Simulation summary

At the HSEsol level, manganese molybdenum nitride (MnMoN2) (#187) (under 12 GPa) shows a total magnetic moment per atom of 0.00 μB/atom. According to vdW-DF, the Fe-Co-Ni compound Fe6CoNi (#38) ((001)-plane biaxial strain: +1%) has a total magnetic moment per atom of 2.18 μB/atom. At the r²SCAN level, cesium manganese iodide (#194) ((0001)-plane biaxial strain: +1%) shows a total magnetic moment per atom of 0.00 μB/atom. At the PBE level, VRuSi (Ima2) shows a total magnetic moment per atom of 0.23 μB/atom. According to WC, the Fe-Pt-Ni compound Fe5Pt2Ni3 (#123) ((001)-plane biaxial strain: -0.5%) has a total magnetic moment per atom of 1.59 μB/atom. According to PBE, the Ru-Fe-Pd compound RuFe2Pd (#123) ((001)-plane biaxial strain: -0.8%) (remark: doubtful) has a total magnetic moment per atom of 0.00 μB/atom. According to PBE, VPtS4 (P2/m) (at 6 GPa) has a total magnetic moment per atom of 0.19 μB/atom. At the PBEsol level, titanium yttrium aluminum oxide (TiYAl2O6) (#164) shows a total magnetic moment per atom of 0.10 μB/atom.